Simulation summary

| formula | space group | functional | result |
|---|---|---|---|
| Na2GaBS4 | I-4 | DFT-r2SCAN | mean Bader charge (Na) 0.86 e; mean Bader charge (Ga) 1.29 e; mean Bader charge (B) 1.63 e; mean Bader charge (S) -1.16 e |
| Co4GaSc4 | C2/m | DFT-r2SCAN | mean Bader charge (Sc) 1.48 e; mean Bader charge (Co) -1.33 e; mean Bader charge (Ga) -0.57 e |
| C3H18N9O8Ta | Pc | r²SCAN+rVV10 | mean Bader charge (Ta) 2.92 e; mean Bader charge (C) 1.84 e; mean Bader charge (O) -0.68 e; mean Bader charge (N) -1.33 e; mean Bader charge (H) 0.50 e |
| CoGaGe | Pnma | DFT-r2SCAN | mean Bader charge (Co) -0.32 e; mean Bader charge (Ga) 0.41 e; mean Bader charge (Ge) -0.08 e |
| Au4BaBi2 | I4/mmm | r²SCAN+rVV10 | mean Bader charge (Ba) 1.37 e; mean Bader charge (Au) -0.54 e; mean Bader charge (Bi) 0.40 e |
| Ag5Sc6Sn | Immm | DFT-r2SCAN | mean Bader charge (Sc) 1.53 e; mean Bader charge (Ag) -1.51 e; mean Bader charge (Sn) -1.61 e |
| Ba2NiZn4 | I4/mmm | DFT-r2SCAN | mean Bader charge (Ba) 1.17 e; mean Bader charge (Ni) -0.73 e; mean Bader charge (Zn) -0.40 e |
| MgMn6Si6 | P6/mmm | DFT-r2SCAN | mean Bader charge (Mg) 1.66 e; mean Bader charge (Mn) 0.15 e; mean Bader charge (Si) -0.43 e |
| C14H24FeKN8 | I4/m | r²SCAN+rVV10 | mean Bader charge (K) 0.91 e; mean Bader charge (Fe) 1.22 e; mean Bader charge (C) 0.48 e; mean Bader charge (N) -1.35 e; mean Bader charge (H) 0.08 e |
| C12H15NO2 | P21 | r²SCAN+rVV10 | mean Bader charge (C) 0.26 e; mean Bader charge (H) 0.04 e; mean Bader charge (O) -1.23 e; mean Bader charge (N) -1.28 e |
| Ba2Bi3Pd4Sr | P-4m2 | r²SCAN+rVV10 | mean Bader charge (Ba) 1.26 e; mean Bader charge (Sr) 1.28 e; mean Bader charge (Pd) -0.74 e; mean Bader charge (Bi) -0.29 e |
| Cl6MnPu | C2/m | r²SCAN+U+rVV10 | mean Bader charge (Mn) 1.48 e; mean Bader charge (Pu) 2.26 e; mean Bader charge (Cl) -0.62 e |
| GeTiTm | P4/nmm | DFT-r2SCAN | mean Bader charge (Tm) 1.44 e; mean Bader charge (Ti) 0.74 e; mean Bader charge (Ge) -2.18 e |
| BaMgCdCl6 | P-31c | r²SCAN+rVV10 | mean Bader charge (Ba) 1.65 e; mean Bader charge (Mg) 1.74 e; mean Bader charge (Cd) 1.24 e; mean Bader charge (Cl) -0.77 e |
| B6Nb2V3 | Cmmm | DFT-r2SCAN | mean Bader charge (Nb) 1.09 e; mean Bader charge (V) 1.13 e; mean Bader charge (B) -0.93 e |
| Cl8CsFe2Ni | C2/m | r²SCAN+U+rVV10 | mean Bader charge (Cs) 0.89 e; mean Bader charge (Ni) 1.19 e; mean Bader charge (Fe) 1.49 e; mean Bader charge (Cl) -0.63 e |
| K5NaBr6 | C2/m | r²SCAN+rVV10 | mean Bader charge (K) 0.83 e; mean Bader charge (Na) 0.89 e; mean Bader charge (Br) -0.84 e |
| C12H6CdF2N2O4 | C2/c | r²SCAN+rVV10 | mean Bader charge (Cd) 1.42 e; mean Bader charge (C) 0.57 e; mean Bader charge (O) -1.27 e; mean Bader charge (N) -1.31 e; mean Bader charge (H) 0.14 e; mean Bader charge (F) -0.69 e |
| Hf2Pd5Pt | Pbam | DFT-r2SCAN | mean Bader charge (Hf) 1.89 e; mean Bader charge (Pd) -0.56 e; mean Bader charge (Pt) -0.98 e |
| Ag2Ga4Sr3 | C2/m | DFT-r2SCAN | mean Bader charge (Sr) 1.37 e; mean Bader charge (Ag) -0.81 e; mean Bader charge (Ga) -0.63 e |
| Cu2La3Si4 | C2/m | DFT-r2SCAN | mean Bader charge (La) 1.49 e; mean Bader charge (Cu) -0.57 e; mean Bader charge (Si) -0.84 e |
| BaGeO3 (barium metagermanate) | P-1 | DFT-r2SCAN | mean Bader charge (Ba) 1.64 e; mean Bader charge (Ge) 2.42 e; mean Bader charge (O) -1.35 e |
| La2Pd3Sn4Zn | P-4m2 | DFT-r2SCAN | mean Bader charge (La) 1.57 e; mean Bader charge (Pd) -0.99 e; mean Bader charge (Zn) -0.07 e; mean Bader charge (Sn) -0.03 e |
| Y5ScAl6 | Immm | DFT-r2SCAN | mean Bader charge (Y) 1.32 e; mean Bader charge (Sc) 1.32 e; mean Bader charge (Al) -1.32 e |